Computed values

amorphous As2Se3, reaction Se-Se + HF → Se-F + H-Se of one molecule with one Se-Se bond, at one 2.35 Å bond picked for a low transition state, for a low product and as typical, with the attacked Se bonded to 1 Se and 1 As, and the leaving Se to 1 Se and 1 As at an angle of 101° to the bond; r2SCAN+rVV10 (remark: barely checked against measurements; a learned potential made the glass; other bonds change too; probably about 0.2 eV too low, to judge by coupled cluster on molecules; the highest of 2 saddles; the attacked bond doesn't fully break); transition state energy E_TS (referenced to the free gas and pristine glass): 1.63 eV; E_a (from the molecule's lowest state next to the bond): 1.94 eV
the aqueous oxidation of the Ge-Ge bond of Ge(GeH3)2(OH)-GeH3 (a cluster model of germanium) by H2O2 with NH3, 3 further explicit waters, etchant at 1 mol/L, its parts already together, an alternative to the lowest path found, one-step oxidation; PBE0-D3(BJ)/SMD//B3LYP-D4 (remark: this method missed its lab check; ωB97M-V's barriers for Ge and SiGe are far above those from measured etch rates); Gibbs free energy barrier at 25 °C (largest rise from the reactants or any preceding minimum): 93.8 kJ/mol
hydroxylated monoclinic HfO2(-111), with 2.3 terminal OH and 2.3 bridging OH per nm², Ni atom (in C3NiO3; bonded to 3 C, and to O of the surface) of the adsorbed product of the step Ni(CO)4 → Ni(CO)3* + CO, coverage 0.76 per nm²; r2SCAN ΔSCF on r2SCAN+rVV10 geometries (remark: its lab check passed, but had no case like this; its calibration, in a metal, may not carry over; the product may have lower forms; less sure for a transition metal in a compound); BE(Ni 2p3/2) relative to E_vac of the surface prior to adsorption (single-line experimental calibration): 859.82 eV
amorphous indium-zinc oxide (1:3 In:Zn), O atom (bonded to 1 In and 3 Zn; 3.34 Å from the defect) at an O vacancy with one H 2.1 Å away (charge -1; as H on metal; the missing O was bonded to 2 In and 2 Zn; the metals nearest to the vacant site are Zn at 1.7 Å, In at 2.0 Å, Zn at 2.3 Å, In at 2.6 Å and Zn at 2.6 Å); HSE06 on r2SCAN geometries (remark: such values missed their lab check; a learned potential made the glass; it may ionize in a larger cell; metals trap two of the electrons, and in HSE06 such forms are almost never as stable as charge +1); ¹⁷O quadrupole coupling constant (C_Q): 2.67 MHz
β-Ga2O3 (010) surface without adsorbates, Cl atom (in CH3AlCl; bonded to Al, and to Ga of the surface) of reacted AlMe2Cl (split into CH3AlCl (on Ga and O) and CH3 (on Ga)), coverage 0.73 per nm²; PBEsol ΔSCF on r2SCAN+rVV10 geometries (remark: its lab check passed, but had no case like this; the surface is metastable, as it has a lower form; other products may be lower); BE(Cl 2p3/2) relative to E_vac of the surface prior to adsorption (single-line experimental calibration): 205.82 eV
trinickel silicide (No. 221), Zr diffusion by exchange with a vacancy, on Ni's site, paired with a vacancy of Ni; r2SCAN (remark: not checked against measurements); binding energy of the solute–vacancy pair (positive values mean binding): 0.75 eV
Na2Si2O5 in the amorphous state, one N2 molecule, at one cell's bottleneck, centred 0.74 Å from the nearest atom of the undisturbed glass, closest contact N to Na 2.34 Å; rev-vdW-DF2 on r2SCAN+rVV10 geometries (remark: not checked against measurements; a learned potential made the glass; bonds of the glass change; what the saddle joins is unconfirmed; the barrier is only a lower bound for its path; one of the path's saddles is unconfirmed, so the barrier may be too low; a lower path may be missing); permeation activation energy E_P (maximum along the most favorable pathway through the glass, measured from the free gas): 1.35 eV; percolation barrier for diffusion through the glass, measured from the deepest site: 1.27 eV
gaseous Ti(NMe2)2(OSiH3), name: bis(dimethylamido)(siloxo)titanium; ωB97M-V//ωB97X-D3(BJ) (remark: not checked against measurements); adiabatic IE: 6.22 eV
a-In–Ga–Zn–O with cation ratio In:Ga:Zn = 1:3:2, O atom (bonded to 1 Ga and 3 Zn; 3.99 Å from the defect) at an O vacancy (charge 0; the missing O was bonded to 1 In and 2 Ga; nearest metals Ga at 1.8 Å, In at 1.8 Å, Ga at 2.8 Å, Ga at 3.3 Å and Zn at 3.3 Å); HSE06 on r2SCAN geometries (remark: such values missed their lab check; a learned potential made the glass); ¹⁷O quadrupole coupling constant (C_Q): 3.11 MHz
GeSe2 in the amorphous state, one Xe atom, at one cell's lowest site, centred 3.58 Å from the nearest atom of the undisturbed glass, closest contact Xe to Se 3.75 Å, at rest; r2SCAN+rVV10 (remark: a learned potential made the glass); highest harmonic normal-mode frequency of the gas species with the glass network fixed: 50 1/cm; 2nd largest harmonic wavenumber of the guest species with the host immobilized: 40 1/cm; 3rd highest harmonic frequency of the guest (host atoms fixed): 30 1/cm
otherwise clean Si0.5Ge0.5(001)-2×1 with its in-plane lattice constant fixed to that of Si (strain −2.0%), reaction AsH* → As* + H* (decomposition of an adsorbed fragment; the group's H moves to a surface Si atom that is two bonds from its site) bridging the two atoms of one dimer (Si and Si), 2.36 nm² cell; transition-state theory on rev-vdW-DF2//r2SCAN+rVV10 (remark: r2SCAN+rVV10 missed its lab check on barriers; one random arrangement of the alloy); log₁₀ of the first-order rate constant for barrier crossing at 400 °C, in s⁻¹: 9.1; log₁₀ of the first-order rate constant for barrier crossing at 600 °C, in s⁻¹: 10.0; log₁₀ of the first-order rate constant for barrier crossing at 800 °C, in s⁻¹: 10.5; log₁₀ of the first-order rate constant for barrier crossing at 1000 °C, in s⁻¹: 10.9
SiH3SiH2SiH2 adsorbed on Si-terminated NbSi2(10-12) precovered with 6.5 Br per nm², 1.53 nm² cell; rev-vdW-DF2 (remark: this method missed its lab check on clean surfaces; the surface itself rearranges; an adsorbed state may be short-lived); energy of formation from SiH4(g) and H2(g): -0.30 eV; adsorption energy difference from the bare surface (positive if weaker): 1.39 eV